Calculations on cubic Mn2VGe [Fm-3m] with r²SCAN yield an elongation of the Wulff shape of 1, a flatness of the equilibrium crystal habit of 1, an average surface energy of the equilibrium crystal shape of 1.526 J/m², a formation energy of a 5 nm nanoparticle of -0.083 eV/atom and a sphericity Ψ of the equilibrium particle shape of 0.97.
Calculations on a P interstitial defect in orthorhombic Zr2BN [Cmcm] with r²SCAN (remark: with one B atom pushed out of its site) yield a ΔV_rel(P_i) of 17.6 Å^3.